Calculated properties

## In1 La2 O7 Sb1 (Imma)
DFT-r2SCAN results
Pugh ratio (K/G): 2.09
longitudinal acoustic velocity: 6.35 km s⁻¹
speed of sound (transverse waves): 3.43 km s⁻¹
average elastic wave velocity vm: 3.83 km s⁻¹
Debye temperature: 471 K
minimum lattice thermal conductivity κ_min: 1.3 W/m-K

## Cd1 Mg2 O3 (P-3m1)
GW (G₀W₀@r2SCAN) results
theoretical Eg (direct): 4.47 eV
quasi-particle pole strength at the valence band top: 0.77
renormalisation factor Z at the conduction-band minimum: 0.83
theoretical band gap with SOC: 4.34 eV
theoretical minimum direct band gap with spin-orbit coupling: 4.47 eV

## Cu1 In2 La1 Pd4 (R-3m)
DFT-r2SCAN results
width of the hyperbolic region: 0.00 eV
average interband ε₂ between 800 and 2500 nm: 42

## S3 Sc1 Y1 (Pnma)
DFT-r2SCAN results
convex hull distance ΔE_hull: 59 meV per atom
cohesive energy: 5.65 eV/atom
volumetric mass density: 3.71 g/cm3
lab value: S3 Sc1 Y1 (orthorhombic, Pna21): density 3.63 g/cm³ (single crystal, X-ray density)

## Ba1 Dy1 Fe4 O7 (P2_1)
r2SCAN+U results
remark: 4f levels left out
theoretical energy gap: 1.67 eV

## Fe5 Ir1 Ni2 (I4/mmm)
DFT-r2SCAN results
iron 3d density of states at the Fermi energy per eV per iron atom: 0.68
nickel 3d density of states at the Fermi energy per eV per nickel atom: 0.83
iridium 5d density of states at the Fermi energy per eV per iridium atom: 0.24

## Al1 Ga1 La1 Pt2 (P4/nmm)
DFT-r2SCAN results
electronic density of states at the Fermi level N(EF): 0.85 per eV per atom

## CsLiSnBr6 (P312)
r2SCAN+rVV10 results
mean Bader effective charge QB of Cs: 0.88 e
mean Bader effective charge QB of Li: 0.91 e
mean Bader effective charge QB of Sn: 1.82 e
mean Bader effective charge QB of Br: -0.60 e

## Bi1 Pd2 Zr1 (P4/mmm)
DFT-r2SCAN results
main component Vzz of the EFG tensor at Zr: 4.36 ×10²¹ V/m²
(Vxx − Vyy)/Vzz at the Zr site: 0.00
Zr quadrupolar coupling constant CQ (absolute value): 18.5 MHz
highest zero-field quadrupole resonance frequency of the Zr nuclei: 5.56 MHz
main component Vzz of the EFG tensor at Pd: -7.98 ×10²¹ V/m²
(Vxx − Vyy)/Vzz at the Pd site: 0.00

## Cl4 K6 O1 (R-3c)
r2SCAN+SOC results
VB spin splitting: 0.00 meV
valence-band spin-splitting coefficient α: 0.00 eV Å
conduction-band spin splitting Δc: 0.00 meV
spin-splitting coefficient α for conduction electrons: 0.00 eV Å

## C12H16N6O10 (P-1)
r2SCAN+rVV10 results
hole effective mass at 7° from [1−10]: 3.2 m0
hole effective mass at 15° from [10−1]: 15 m0
hole effective mass at 31° from [111]: 43 m0

## O6 Pu1 Ra2 Yb1 (Fm-3m)
r2SCAN+U results
main component Vzz of the EFG tensor at Ra: 0.155 ×10²¹ V/m²
(Vxx − Vyy)/Vzz at the Ra site: 0.11
main component Vzz of the EFG tensor at O: 1.81 ×10²¹ V/m²
(Vxx − Vyy)/Vzz at the O site: 0.04
O quadrupolar coupling constant CQ (absolute value): 1.12 MHz
highest zero-field quadrupole resonance frequency of the O nuclei: 0.336 MHz